{"compound": "α-cristobalite SiO2(101) with 4.9 single silanols per nm²", "system": "band of the torsion of OH bonded to Si (mixed with the bend of OH bonded to Hf; the higher in wavenumber of 2 such; one mode per cell) at the reacting site before the step O-Hf(C5H5)(OH)2* + H2O → O-Hf(OH)3* + CpH (earlier: HfCp(NMe2)3 binds at O-H and loses NMe2 as HNMe2, then H2O replaces the grafted group's NMe2 with OH, releasing HNMe2 (twice)), 1.6 nm² cell", "method": "r2SCAN+rVV10", "proportion of the band due to the named motion [%]": 63}